Calculated properties

clean (110) surface of GaAs, reaction NH3(g) → NH2* + H* (dissociative adsorption; NH2 goes to the Ga atom and H to the As atom) at two bonded surface atoms (bare Ga and bare As), 1.35 nm² cell
functional: transition-state theory on HSE06-D3(BJ)//r2SCAN+rVV10
remark: r2SCAN+rVV10 missed its lab check on barriers
log10 r (r in s⁻¹ per free site), from the gas phase at 1 Torr and 400 °C: -3.6
log10 r (r in s⁻¹ per free site), from the gas phase at 1 Torr and 550 °C: -2.5
log10 r (r in s⁻¹ per free site), from the gas phase at 1 Torr and 700 °C: -1.6
common logarithm of the rate constant in s⁻¹ for the adsorbed reactant to cross the barrier at 400 °C: -2.3
common logarithm of the rate constant in s⁻¹ for the adsorbed reactant to cross the barrier at 550 °C: 0.5
common logarithm of the rate constant in s⁻¹ for the adsorbed reactant to cross the barrier at 700 °C: 2.5

(100)-oriented Si0.5Ge0.5 with a 2×1 surface whose dimer atoms each carry one F, etch step (*Ge)(*Si)(*SiF)GeF + HF(g) → (*Ge)(*Si)GeF2 + *SiHF (HF breaking the Ge-Si dimer bond), at the Ge that starts bonded to F at 1.75, Si at 2.40, Si at 2.47 and Ge at 2.44 Å, whose 2.47 Å bond breaks, 1.22 nm² cell
functional: transition-state theory on HSE06-D3(BJ)//r2SCAN+rVV10 with a ωB97M-V cluster correction
remark: r2SCAN+rVV10 missed its lab check on barriers; one random arrangement of the alloy
log₁₀ of the barrier-crossing rate (s⁻¹ per free site) from the gas phase at 25 °C and 1 Torr: -18.6
log₁₀ of the barrier-crossing rate (s⁻¹ per free site) from the gas phase at 250 °C and 1 Torr: -9.2
log₁₀ of the barrier-crossing rate (s⁻¹ per free site) from the gas phase at 600 °C and 1 Torr: -4.2
log10 of the rate constant in s⁻¹ for passage from the adsorbed state through the TS at 25 °C: -16.2
log10 of the rate constant in s⁻¹ for passage from the adsorbed state through the TS at 250 °C: -3.7
log10 of the rate constant in s⁻¹ for passage from the adsorbed state through the TS at 600 °C: 3.0

α-quartz SiO2(0001) surface with a coverage of 9.7 F per nm², etch step (*O)2SiF2 + CF3(g) → (*O)SiF2(CF3) + *O• (CF3• breaking the Si-O back bond, from the Si side), 1.44 nm² cell
functional: transition-state theory on ωB97M-V//r2SCAN+rVV10 with a CCSD(T) cluster correction
remark: this method missed its lab check on barriers; semilocal DFT tends to lower or remove radicals' barriers
log10 r (r in s⁻¹ per free site) from the gas phase at 1 Torr, 25 °C: -48.6
log10 r (r in s⁻¹ per free site) from the gas phase at 1 Torr, 250 °C: -27.1
log10 r (r in s⁻¹ per free site) from the gas phase at 1 Torr, 600 °C: -15.5
lg(k/s⁻¹) at 25 °C, reactant already adsorbed: -40.3

Ge(110):H (1 H per top Ge), etch step (*Ge)(*GeH)2GeH + N2O(g) → (*GeH)2GeH-O-*Ge + N2(g) (N2O inserting O into the Ge-Ge back bond), 1.36 nm² cell
functional: transition-state theory on RPBE//r2SCAN+rVV10
remark: r2SCAN+rVV10 missed its lab check on barriers
log₁₀ of the barrier-crossing rate (s⁻¹ per free site) from the gas phase at 25 °C and 1 Torr: -40.0
log₁₀ of the barrier-crossing rate (s⁻¹ per free site) from the gas phase at 250 °C and 1 Torr: -21.3
log₁₀ of the barrier-crossing rate (s⁻¹ per free site) from the gas phase at 600 °C and 1 Torr: -11.1

(111) surface of silicon with one H atop every top-layer Si atom, etch step Cl2(g) → Cl (on a further Si) + Cl (on its neighbour Si), with the surface's Si-Si and Si-Si parted, and Si-H formed (the first reaction of Cl2 near the Si-Si back bond of (*Si)3SiH), 1.15 nm² cell
functional: transition-state theory on r2SCAN+rVV10
remark: this method missed its lab check on barriers; another bond may react more easily
log10 r (r in s⁻¹ per free site) from the gas phase at 1 Torr, 25 °C: -4.0
log10 r (r in s⁻¹ per free site) from the gas phase at 1 Torr, 250 °C: -1.2
log10 r (r in s⁻¹ per free site) from the gas phase at 1 Torr, 600 °C: 0.3
lg(k/s⁻¹) at 25 °C, reactant already adsorbed: 2.6
lg(k/s⁻¹) at 250 °C, reactant already adsorbed: 6.7

4H-SiC(0001), with one H on each top Si atom, etch step (*C)2Si(OH)2 + H2O(g) → (*C)Si(OH)3 + *CH (H2O breaking the Si-C back bond; once the site has reacted with 1 H2O), 0.98 nm² cell
functional: transition-state theory on rev-vdW-DF2//r2SCAN+rVV10
remark: r2SCAN+rVV10 missed its lab check on barriers; on the hexagonally stacked one of this polytype's two terraces
log₁₀ of the barrier-crossing rate (s⁻¹ per free site) from the gas phase at 25 °C and 1 Torr: -30.7
log₁₀ of the barrier-crossing rate (s⁻¹ per free site) from the gas phase at 250 °C and 1 Torr: -16.9
log₁₀ of the barrier-crossing rate (s⁻¹ per free site) from the gas phase at 600 °C and 1 Torr: -9.5
log10 of the rate constant in s⁻¹ for passage from the adsorbed state through the TS at 25 °C: -26.7
log10 of the rate constant in s⁻¹ for passage from the adsorbed state through the TS at 250 °C: -10.5
log10 of the rate constant in s⁻¹ for passage from the adsorbed state through the TS at 600 °C: -2.0

amorphous HfO2 with an areal OH density of 6.7 groups/nm², reaction O-AlMe2* + H2O → O-AlMe(OH)* + CH4 (co-reactant's ligand exchange; following O-H* + AlMe3 → O-AlMe2* + CH4; the grafted Al is bonded to one O and one OH of the surface), 1.19 nm² cell
functional: transition-state theory on ωB97M-V//r2SCAN+rVV10
remark: r2SCAN+rVV10 missed its lab check on barriers; a higher saddle may lie on the way; one patch of a glass that a learned potential made; the barrier may be largely the molecule's release from another site; this method's largest rise lies between other states
log10 r (r in s⁻¹ per free site), from the gas phase at 1 Torr and 100 °C: -1.3
log10 r (r in s⁻¹ per free site), from the gas phase at 1 Torr and 200 °C: -0.7
log10 r (r in s⁻¹ per free site), from the gas phase at 1 Torr and 300 °C: -0.3
log10 r (r in s⁻¹ per free site), from the gas phase at 1 Torr and 400 °C: 0.0
common logarithm of the rate constant in s⁻¹ for the adsorbed reactant to cross the barrier at 100 °C: 1.3
common logarithm of the rate constant in s⁻¹ for the adsorbed reactant to cross the barrier at 200 °C: 3.8

TiN(111), with a full layer of NH in the places of the next N, reaction N-TiI3* + NH3 → N-TiI2(NH2)* + HI (co-reactant's ligand exchange; following N-H* + TiI4 → N-TiI3* + HI; the grafted Ti is bonded to one N and two NH of the surface), 0.93 nm² cell
functional: transition-state theory on rev-vdW-DF2//r2SCAN+rVV10
remark: r2SCAN+rVV10 missed its lab check on barriers; a higher saddle may lie on the way; the products lie above the transition state; the reference surface isn't in its lowest form
log10 r (r in s⁻¹ per free site), from the gas phase at 1 Torr and 100 °C: -10.1
log10 r (r in s⁻¹ per free site), from the gas phase at 1 Torr and 200 °C: -7.4
log10 r (r in s⁻¹ per free site), from the gas phase at 1 Torr and 300 °C: -5.6
log10 r (r in s⁻¹ per free site), from the gas phase at 1 Torr and 400 °C: -4.3
common logarithm of the rate constant in s⁻¹ for the adsorbed reactant to cross the barrier at 100 °C: -9.3
common logarithm of the rate constant in s⁻¹ for the adsorbed reactant to cross the barrier at 200 °C: -4.7

pristine AlN(11-20), reaction GaCl3(g) → GaCl2* + Cl* (dissociative adsorption; GaCl2 goes to the Al atom and Cl to the N atom) at two bonded surface atoms (bare Al and bare N), 1.07 nm² cell
functional: transition-state theory on r2SCAN+rVV10
remark: this method missed its lab check on barriers
log10 of the barrier-crossing rate in s⁻¹ per vacant site from the gas phase at 1350 °C and 1 Torr: 3.1
log10 of the barrier-crossing rate in s⁻¹ per vacant site from the gas phase at 1600 °C and 1 Torr: 3.0
lg(k/s⁻¹) for passage over the barrier from the adsorbed state at 1100 °C: 2.6
lg(k/s⁻¹) for passage over the barrier from the adsorbed state at 1350 °C: 4.3
lg(k/s⁻¹) for passage over the barrier from the adsorbed state at 1600 °C: 5.6

NH2/OH/NH-terminated a-Si2N2O (1.7, 3.4 and 3.4 groups/nm², respectively), etch step (*O)2Si(OH)2 + H2O(g) → (*O)Si(OH)3 + *OH (H2O breaking the Si-O back bond; once the site has reacted with 1 H2O), at the Si that starts bonded to O at 1.60, O at 1.63, O at 1.63 and O at 1.63 Å, whose 1.60 Å bond breaks, 1.18 nm² cell
functional: transition-state theory on rev-vdW-DF2//r2SCAN+rVV10
remark: r2SCAN+rVV10 missed its lab check on barriers; its edge-sharing tetrahedra may be unusually reactive; one patch of a glass that a learned potential made; one site of one small amorphous model; the surface is metastable, as it has a lower form
log₁₀ of the barrier-crossing rate (s⁻¹ per free site) from the gas phase at 250 °C and 1 Torr: -4.6
log₁₀ of the barrier-crossing rate (s⁻¹ per free site) from the gas phase at 600 °C and 1 Torr: -2.1
log10 of the rate constant in s⁻¹ for passage from the adsorbed state through the TS at 25 °C: -9.9
log10 of the rate constant in s⁻¹ for passage from the adsorbed state through the TS at 250 °C: -0.5
log10 of the rate constant in s⁻¹ for passage from the adsorbed state through the TS at 600 °C: 4.6

bare GeO2 rutile (110), etch step CH3F(g) → CH3 (on 1 O) + F (on 1 Ge) (CH3F breaking its C-F bond), 1.07 nm² cell
functional: transition-state theory on rev-vdW-DF2//r2SCAN+rVV10
remark: not checked against measurements; sensitive to the slab's thickness
log₁₀ of the barrier-crossing rate (s⁻¹ per free site) from the gas phase at 25 °C and 1 Torr: -11.4
log₁₀ of the barrier-crossing rate (s⁻¹ per free site) from the gas phase at 250 °C and 1 Torr: -5.6
log₁₀ of the barrier-crossing rate (s⁻¹ per free site) from the gas phase at 600 °C and 1 Torr: -2.2
log10 of the rate constant in s⁻¹ for passage from the adsorbed state through the TS at 25 °C: -10.9
log10 of the rate constant in s⁻¹ for passage from the adsorbed state through the TS at 250 °C: -0.8
log10 of the rate constant in s⁻¹ for passage from the adsorbed state through the TS at 600 °C: 4.7

LaF3 (0001) surface, ligand transfer F* + B(OCH3)3 → OCH3* + BF(OCH3)2, which hands OCH3 to a top La atom (originally bonded to 9 F), 1.33 nm² cell
functional: transition-state theory on r2SCAN+rVV10
remark: this method missed its lab check on barriers; a higher saddle may lie on the way; a lower path may exist; the products lie above the transition state; the saddle covers only a later part of the step
log10 r (r in s⁻¹ per free site) from the gas phase at 1 Torr, 150 °C: -1.5
log10 r (r in s⁻¹ per free site) from the gas phase at 1 Torr, 250 °C: -1.4
log10 r (r in s⁻¹ per free site) from the gas phase at 1 Torr, 350 °C: -1.3
lg(k/s⁻¹) at 150 °C, reactant already adsorbed: -1.4
lg(k/s⁻¹) at 250 °C, reactant already adsorbed: 1.4
lg(k/s⁻¹) at 350 °C, reactant already adsorbed: 3.3